Nb2Si (space group I4/mcm), at the lattice parameters of Mo2Si; r2SCAN; nearest-neighbor distance averaged over all atoms 2.515 Å; average nearest-neighbor distance at the 15-coordinate Nb site 2.912 Å
ordered Mg0.5Cd0.5Se (space group R3m), at the lattice parameters of MgZnSe2; r2SCAN; nearest-neighbor distance averaged over all atoms 2.494 Å; average nearest-neighbor distance at the 4-coordinate Cd site 2.554 Å
ScGaCO (space group P63mc), on the lattice of ScAlCO; r2SCAN; nearest-neighbor distance averaged over all atoms 1.992 Å; average nearest-neighbor distance at the 4-coordinate Ga site 1.994 Å
ordered PbGe0.25Sn0.75 (space group Cmm2), [001] axis strained by +3.6%, remaining dimensions unchanged; r2SCAN; nearest-neighbor distance averaged over all atoms 2.837 Å; shortest center-to-vertex distance in the Pb coordination polyhedron 2.824 Å; longest Pb–X distance (X = first-shell neighbor) 3.019 Å
VNO (space group I4_1md), at the lattice parameters of NbNO; r2SCAN; nearest-neighbor distance averaged over all atoms 1.812 Å; average nearest-neighbor distance at the 5-coordinate V site 1.983 Å
Sr2AuN (space group R-3m), at the lattice parameters of Ca2AuN; r2SCAN; nearest-neighbor distance averaged over all atoms 2.628 Å; average nearest-neighbor distance at the 3-coordinate Sr site 2.491 Å
defect chalcopyrite CdGa2Te4 (space group I-4), at the lattice parameters of MgGa2Te4; r2SCAN; nearest-neighbor distance averaged over all atoms 2.666 Å; average nearest-neighbor distance at the 4-coordinate Cd site 2.838 Å
ScTaP2 (space group P4/mmm), at the lattice parameters of ScZrP2; r2SCAN; nearest-neighbor distance averaged over all atoms 2.647 Å; average nearest-neighbor distance at the 6-coordinate Ta site 2.649 Å